Calculations on TiYN2 in R-3m, rhombohedral with GGA-PBEsol yield a bulk modulus B_0 of 225 GPa.
Calculations on Co2SbAsTe2 in P21 with PET-MAD-S 1.6 (machine-learned potential) yield a bulk modulus B_0 of 105 GPa.